Computed values

Within DFT-r2SCAN, crystalline AlRe/amorphous Al₂O₃ (remark: a learned potential made the glass; this method failed its lab check) is found to have an effective work function of 4.371 eV.
Within DFT-r2SCAN, crystalline Hf₃W/amorphous Al₂O₃, with 4.5 interfacial O atoms per nm² (remark: a learned potential made the glass; this method failed its lab check) is found to have an effective work function of 3.336 eV.
crystalline WZrN₂/amorphous HfO₂, with 2 interfacial O atoms per nm² was studied in DFT-r2SCAN (remark: a learned potential made the glass; this method failed its lab check), where its effective work function equals 4.546 eV.
largely disordered LuRh/amorphous HfSiO₄ was studied in DFT-r2SCAN (remark: a learned potential made the glass; this method failed its lab check), where its effective work function equals 3.919 eV.
crystalline HfTaC₂/amorphous ZrO₂ was studied in DFT-r2SCAN (remark: a learned potential made the glass; this method failed its lab check), where its effective work function equals 3.867 eV.
Within DFT-r2SCAN, crystalline HfTiC2 on amorphous HfSiO4 with 4.5 O/nm² between them (remark: a learned potential made the glass; this method failed its lab check) is found to have an effective work function of 4.080 eV.
crystalline W/amorphous ZrO₂, with 4.5 interfacial O atoms per nm² was studied in DFT-r2SCAN (remark: a learned potential made the glass; this method failed its lab check), where its effective work function equals 4.268 eV.
Within DFT-r2SCAN, crystalline Tc₃Ni/amorphous Al₂O₃, with 7 interfacial O atoms per nm² (remark: a learned potential made the glass; this method failed its lab check) is found to have an effective work function of 5.422 eV.
Within DFT-r2SCAN, crystalline Nb₃Al/amorphous ZrO₂ (remark: a learned potential made the glass; this method failed its lab check) is found to have an effective work function of 3.664 eV.
Within DFT-r2SCAN, V₃In/amorphous ZrO₂ (remark: a learned potential made the glass; this method failed a lab check: effective work function on HfO₂) is found to have an effective work function of 4.001 eV.
Within DFT-r2SCAN, crystalline W₃MoN₄/amorphous Al₂O₃ (remark: a learned potential made the glass; this method failed its lab check) is found to have an effective work function of 5.119 eV.
crystalline AlIr on amorphous HfO2 was studied in DFT-r2SCAN (remark: a learned potential made the glass; this method failed its lab check), where its effective work function equals 3.972 eV.